compound  system  theory  remark  result
amorphous In-Ga-Zn oxide (In:Ga:Zn = 2:3:1)  In atom (bonded to 5 O; 3.96 Å from the defect) at interstitial H (charge -1; as a hydroxyl; nearest metals In at 2.3 Å, Ga at 2.5 Å, Ga at 2.6 Å, Ga at 2.7 Å and Zn at 3.0 Å)  r2SCAN  such values missed their lab check, which had only other elements; a learned potential made the glass; metals trap two of the electrons, and in HSE06 such forms are almost never as stable as charge +1; includes a lasting rearrangement of the glass  nuclear quadrupole interaction constant C_Q(¹¹⁵In) -244 MHz; asymmetry parameter of the nuclear quadrupole interaction 0.76
a-InGaZnO (In:Ga:Zn = 2:1:3)  In atom (bonded to 6 O; 2.81 Å from the defect) at interstitial H (charge +1; as a hydroxyl; nearest metals Zn at 2.6 Å, Ga at 2.8 Å, In at 2.8 Å, In at 2.8 Å and Ga at 2.9 Å)  LAK on r2SCAN geometries  such values missed their lab check, which had only other elements; a learned potential made the glass; includes a lasting rearrangement of the glass  nuclear quadrupole interaction constant C_Q(¹¹⁵In) 164 MHz
amorphous indium zinc oxide with an atomic In:Zn ratio of 1:3  In atom (bonded to 5 O; 3.97 Å from the defect) at interstitial H (charge -1; as H on metal; nearest metals Zn at 1.6 Å, Zn at 1.7 Å, In at 3.0 Å, Zn at 3.0 Å and In at 3.1 Å)  r2SCAN  such values missed their lab check, which had only other elements; a learned potential made the glass; the structure isn't a minimum in HSE06; usually not the lowest form at this charge  nuclear quadrupole interaction constant C_Q(¹¹⁵In) 104 MHz; asymmetry parameter of the nuclear quadrupole interaction 0.72
a-InGaZnO (In:Ga:Zn = 3:1:1)  In atom (bonded to 6 O; 3.57 Å from the defect) at an O vacancy holding one H (charge +1; as H on metal; the missing O was bonded to 1 In and 2 Ga; nearest metals Ga at 1.9 Å, Ga at 2.2 Å, In at 2.8 Å, In at 3.4 Å and In at 3.5 Å)  r2SCAN  such values missed their lab check, which had only other elements; a learned potential made the glass  nuclear quadrupole interaction constant C_Q(¹¹⁵In) 183 MHz; asymmetry parameter of the nuclear quadrupole interaction 0.50
amorphous indium gallium oxide with an atomic In:Ga ratio of 1:1  In atom (bonded to 6 O; 3.06 Å from the defect) at interstitial H (charge -1; as H on metal; nearest metals In at 1.8 Å, In at 2.1 Å, In at 3.1 Å, Ga at 3.3 Å and Ga at 3.3 Å)  LAK on r2SCAN geometries  such values missed their lab check, which had only other elements; a learned potential made the glass; usually not the lowest form at this charge; includes a lasting rearrangement of the glass  nuclear quadrupole interaction constant C_Q(¹¹⁵In) -197 MHz
amorphous indium zinc oxide with an atomic In:Zn ratio of 5:1  In atom (bonded to 5 O and 1 H; to 6 O without the defect; 1.90 Å from the defect) at an O vacancy holding two H (charge 0; as two H on metals; the missing O was bonded to 2 In and 1 Zn; nearest metals Zn at 2.0 Å, In at 2.2 Å, In at 2.5 Å, Zn at 2.7 Å and In at 3.5 Å)  r2SCAN  such values missed their lab check, which had only other elements; a learned potential made the glass; includes a lasting rearrangement of the glass  nuclear quadrupole interaction constant C_Q(¹¹⁵In) -211 MHz; asymmetry parameter of the nuclear quadrupole interaction 0.72
a-InGaZnO$_4$ model prepared by cooling at 3 K/ps  In atom (with a share of the trapped electrons; neighbours O at 2.26, 2.32, 2.33 and 2.51 Å; nearest metal Zn at 2.93 Å; 1.63 Å from the defect) at an O vacancy (charge 0; the missing O was bonded to 1 In, 1 Ga and 1 Zn; nearest metals Zn at 1.5 Å, In at 1.6 Å, Ga at 2.6 Å, Ga at 3.3 Å and In at 3.7 Å)  r2SCAN  such values missed their lab check, which had only other elements; a learned potential made the glass  nuclear quadrupole interaction constant C_Q(¹¹⁵In) -245 MHz; asymmetry parameter of the nuclear quadrupole interaction 0.32
amorphous In-Ga oxide (In:Ga = 2:1)  In atom (bonded to 5 O and 1 H; to 5 O without the defect; 2.09 Å from the defect) at interstitial H (charge -1; as H on metal; nearest metals Ga at 1.6 Å, In at 2.1 Å, Ga at 3.0 Å, Ga at 3.1 Å and Ga at 3.4 Å)  LAK on r2SCAN geometries  such values missed their lab check, which had only other elements; a learned potential made the glass; usually not the lowest form at this charge  nuclear quadrupole interaction constant C_Q(¹¹⁵In) -223 MHz
amorphous indium zinc oxide with an atomic In:Zn ratio of 2:1  In atom (bonded to 6 O; 3.84 Å from the defect) at an O vacancy (charge +2; the missing O was bonded to 3 In and 1 Zn; nearest metals In at 2.0 Å, Zn at 2.4 Å, In at 2.5 Å, In at 2.6 Å and Zn at 3.2 Å)  HSE06 on r2SCAN geometries  such values missed their lab check, which had only other elements; a learned potential made the glass  nuclear quadrupole interaction constant C_Q(¹¹⁵In) 186 MHz
amorphous In-Ga-Zn oxide (In:Ga:Zn = 5:1:3)  In atom (bonded to 5 O and 1 H; to 6 O without the defect; 1.96 Å from the defect) at an O vacancy holding one H (charge -1; as H on metal; the missing O was bonded to 1 In, 1 Ga and 1 Zn; nearest metals Zn at 1.5 Å, In at 2.1 Å, Ga at 2.5 Å, Zn at 3.3 Å and Zn at 3.4 Å)  HSE06 on r2SCAN geometries  such values missed their lab check, which had only other elements; a learned potential made the glass; it may ionize in a larger cell; metals trap two of the electrons, and in HSE06 such forms are almost never as stable as charge +1  nuclear quadrupole interaction constant C_Q(¹¹⁵In) -121 MHz
amorphous form of In$_2$O$_3$  In atom (bonded to 6 O; 3.95 Å from the defect) at interstitial H (charge -1; as a hydroxyl; nearest metals In at 2.6 Å, In at 2.7 Å, In at 2.7 Å, In at 2.8 Å and In at 2.9 Å)  LAK on r2SCAN geometries  such values missed their lab check, which had only other elements; a learned potential made the glass; it may ionize in a larger cell; metals trap two of the electrons, and in HSE06 such forms are almost never as stable as charge +1; includes a lasting rearrangement of the glass  nuclear quadrupole interaction constant C_Q(¹¹⁵In) -125 MHz
amorphous In-Ga-Zn oxide (In:Ga:Zn = 3:2:1)  In atom (bonded to 6 O; 3.08 Å from the defect) at an O vacancy (charge +2; the missing O was bonded to 1 Ga and 3 Zn; nearest metals Zn at 2.4 Å, Zn at 2.5 Å, Zn at 2.6 Å, Ga at 2.7 Å and In at 3.1 Å)  HSE06 on r2SCAN geometries  such values missed their lab check, which had only other elements; a learned potential made the glass  nuclear quadrupole interaction constant C_Q(¹¹⁵In) 307 MHz
amorphous indium gallium oxide with an atomic In:Ga ratio of 1:2  In atom (bonded to 5 O; 3.91 Å from the defect) at an O vacancy (charge +2; the missing O was bonded to 2 In and 2 Ga; nearest metals Ga at 2.3 Å, In at 2.4 Å, Ga at 2.4 Å, In at 2.4 Å and Ga at 3.3 Å)  r2SCAN  such values missed their lab check, which had only other elements; a learned potential made the glass  nuclear quadrupole interaction constant C_Q(¹¹⁵In) -233 MHz; asymmetry parameter of the nuclear quadrupole interaction 0.54
a-InGaZnO (In:Ga:Zn = 4:1:1)  In atom (bonded to 5 O at 2.02 to 2.36 Å), defect-free quenched configuration #6  HSE06 on r2SCAN geometries  such values missed their lab check, which had only other elements; a learned potential made the glass; the sign means little, as η is near 1  nuclear quadrupole interaction constant C_Q(¹¹⁵In) -263 MHz
a-InGaZnO (In:Ga:Zn = 2:1:2)  In atom (bonded to 6 O at 2.10 to 2.50 Å), defect-free quenched configuration #7  r2SCAN  such values missed their lab check, which had only other elements; a learned potential made the glass; the sign means little, as η is near 1  nuclear quadrupole interaction constant C_Q(¹¹⁵In) 145 MHz; asymmetry parameter of the nuclear quadrupole interaction 0.96
a-InGaZnO (In:Ga:Zn = 3:1:2)  In atom (neighbours O at 2.08, 2.16, 2.20 and 2.29 Å; H at 1.79 Å; nearest metal In at 3.01 Å; 1.79 Å from the defect) at an O vacancy holding two H (charge 0; as two H on metals; the missing O was bonded to 4 In; nearest metals In at 2.1 Å, In at 2.2 Å, In at 2.5 Å, In at 2.5 Å and Ga at 3.6 Å)  LAK on r2SCAN geometries  such values missed their lab check, which had only other elements; a learned potential made the glass  nuclear quadrupole interaction constant C_Q(¹¹⁵In) -229 MHz; asymmetry parameter of the nuclear quadrupole interaction 0.67
a-InGaZnO (In:Ga:Zn = 10:1:1)  In atom (bonded to 5 O; 3.50 Å from the defect) at an O vacancy (charge +2; the missing O was bonded to 2 In and 1 Ga; nearest metals Ga at 2.1 Å, In at 2.4 Å, In at 2.4 Å, Zn at 2.9 Å and In at 3.5 Å)  LAK on r2SCAN geometries  such values missed their lab check, which had only other elements; a learned potential made the glass; the sign means little, as η is near 1  nuclear quadrupole interaction constant C_Q(¹¹⁵In) -157 MHz
amorphous indium gallium oxide with an atomic In:Ga ratio of 3:1  In atom (bonded to 6 O at 2.12 to 2.36 Å), defect-free quenched configuration #5  HSE06 on r2SCAN geometries  such values missed their lab check, which had only other elements; a learned potential made the glass  nuclear quadrupole interaction constant C_Q(¹¹⁵In) -163 MHz
amorphous indium zinc oxide with an atomic In:Zn ratio of 1:2  In atom (bonded to 6 O at 2.07 to 2.47 Å), defect-free quenched configuration #3  r2SCAN  such values missed their lab check, which had only other elements; a learned potential made the glass  nuclear quadrupole interaction constant C_Q(¹¹⁵In) 345 MHz; asymmetry parameter of the nuclear quadrupole interaction 0.54
a-InGaZnO (In:Ga:Zn = 1:1:4)  In atom (bonded to 5 O; 3.18 Å from the defect) at interstitial H (charge +1; as a hydroxyl; nearest metals Zn at 2.4 Å, Zn at 2.5 Å, Zn at 2.5 Å, Zn at 2.7 Å and In at 3.2 Å)  r2SCAN  such values missed their lab check, which had only other elements; a learned potential made the glass  nuclear quadrupole interaction constant C_Q(¹¹⁵In) 255 MHz; asymmetry parameter of the nuclear quadrupole interaction 0.50
amorphous In-Zn oxide (In:Zn = 1:5)  In atom (bonded to 4 O at 2.05 to 2.11 Å), defect-free, quenched sample 5  HSE06 on r2SCAN geometries  such values missed their lab check, which had only other elements; a learned potential made the glass  nuclear quadrupole interaction constant C_Q(¹¹⁵In) -222 MHz
a-InGaZnO (In:Ga:Zn = 5:1:6)  In atom (bonded to 5 O at 2.07 to 2.21 Å), defect-free quenched configuration #5  r2SCAN  such values missed their lab check, which had only other elements; a learned potential made the glass  nuclear quadrupole interaction constant C_Q(¹¹⁵In) -208 MHz; asymmetry parameter of the nuclear quadrupole interaction 0.58
amorphous In-Ga-Zn oxide (In:Ga:Zn = 1:4:1)  In atom (bonded to 5 O; 3.84 Å from the defect) at an O vacancy (charge 0; the missing O was bonded to 3 Ga; nearest metals Ga at 1.4 Å, Ga at 1.7 Å, Ga at 2.4 Å, Ga at 3.5 Å and In at 3.6 Å)  LAK on r2SCAN geometries  such values missed their lab check, which had only other elements; a learned potential made the glass  nuclear quadrupole interaction constant C_Q(¹¹⁵In) -277 MHz
amorphous indium zinc oxide with an atomic In:Zn ratio of 1:1  In atom (bonded to 4 O; 3.79 Å from the defect) at an O vacancy holding two H (charge +2; as one H on metal and a hydroxyl; the missing O was bonded to 3 In and 1 Zn; nearest metals Zn at 1.8 Å, In at 2.2 Å, In at 2.3 Å, In at 2.8 Å and In at 3.0 Å)  LAK on r2SCAN geometries  such values missed their lab check, which had only other elements; a learned potential made the glass  nuclear quadrupole interaction constant C_Q(¹¹⁵In) 310 MHz
a-InGaZnO (In:Ga:Zn = 2:1:1)  In atom (bonded to 4 O; 3.85 Å from the defect) at an O vacancy with one H 2.6 Å away (charge -1; as H on metal; the missing O was bonded to 3 In; the metals nearest to the vacant site are In at 1.7 Å, In at 1.8 Å, In at 2.3 Å, In at 3.1 Å and Ga at 3.4 Å)  HSE06 on r2SCAN geometries  such values missed their lab check, which had only other elements; a learned potential made the glass; it may ionize in a larger cell; metals trap two of the electrons, and in HSE06 such forms are almost never as stable as charge +1  nuclear quadrupole interaction constant C_Q(¹¹⁵In) 152 MHz